Calculated properties

## a-Si₀.₉P₀.₁O₂.₀₅–4H-SiC interface
dielectric-dependent PBE0 results
remark: a learned potential made the glass
calculated insulator gap: 9.717 eV

## GaN (0001)A [P6₃mc]/ZrS₂ (0001) [P3̄m1] heterointerface
r²SCAN+rVV10 with HSE06 band edges results
valence offset (film less substrate): -1.47 eV
conduction offset (film less substrate): 0.06 eV